Computed values

Formula & Symmetry & Case & Method & Remark & Result \\
\hline
monoclinic ZrO2 & P21/c & Ga on Zr's site next to Nb on Zr's site, in its lowest form at each charge & DD-r2SCAN & the pair may not be bound; the supercell may bias an open shell's anisotropy; not checked against measurements & lowest principal value of the elastic dipole tensor for q = -2, E$_F$ = E$_{VBM}$ (positive = expansive) -10.1 eV; median eigenvalue of P$_{ij}$ for q = -2 and E$_F$ = E$_v$ (positive = lattice expansion) 0.0 eV; largest principal value of the elastic dipole tensor in charge state -2 with the Fermi level at the VBM (positive for lattice expansion) 5.0 eV \\
bare β-Si$_3$N$_4$ (0001) surface & - & B atom (in B2H5; bonded to 3 H and B, and to N of the surface; B-B 1.85 Å, B-surface N 1.54 Å) of reacted B2H6 (split into B2H5 (on N and Si) and H (on Si)), coverage = 0.67/nm2 & HSE06 ΔSCF on r2SCAN+rVV10 geometries & not checked against measurements; the surface is metastable, as it has a lower form; other products may be lower & chemical shift ΔE$_b$ of the boron 1s binding energy relative to boron bonded to 4 hydrogen atoms and to boron in B$_2$H$_6$ vapour -0.15 eV \\